{"formula": "Nb4N3", "sg": "I4/mmm, No. 139", "case": "solute Zn atoms, chemical-potential range limited by precipitation of the pure elements or by vacancies forming spontaneously, without other compounds as competing phases", "xc": "r2SCAN", "remark": "this method missed its lab check", "equilibrium activation energy for diffusion by the Nb vacancy mechanism, relative to its most stable site (Nb-rich limit) [eV]": 5.04, "activation energy for Nb-vacancy-mediated diffusion at equilibrium under N-rich conditions, referenced to the most stable site [eV]": 3.41}
{"formula": "diniobium nitride (Nb2N)", "sg": "P-31m, No. 162", "case": "solute Ta atoms, chemical-potential range limited by precipitation of the pure elements or by vacancies forming spontaneously, without other compounds as competing phases", "xc": "optB86b-vdW on r²SCAN geometries", "remark": "the same calculation in r2SCAN missed its lab check", "equilibrium activation energy for diffusion by the Nb vacancy mechanism, relative to its most stable site (Nb-rich limit) [eV]": 6.45, "activation energy for Nb-vacancy-mediated diffusion at equilibrium under N-rich conditions, referenced to the most stable site [eV]": 4.87}
{"formula": "niobium nitride (NbN)", "sg": "P-6m2, No. 187", "case": "solute Ga atoms, chemical-potential range limited by precipitation of the pure elements or by vacancies forming spontaneously, without other compounds as competing phases", "xc": "optB86b-vdW on r²SCAN geometries", "remark": "the same calculation in r2SCAN missed its lab check", "equilibrium activation energy for diffusion by the Nb vacancy mechanism, relative to its most stable site (Nb-rich limit) [eV]": 6.03, "activation energy for N-vacancy-mediated diffusion at equilibrium under Nb-rich conditions, referenced to the most stable site [eV]": 5.60, "activation energy for Nb-vacancy-mediated diffusion at equilibrium under N-rich conditions, referenced to the most stable site [eV]": 3.36, "equilibrium activation energy for diffusion by the N vacancy mechanism, relative to its most stable site (N-rich limit) [eV]": 13.61}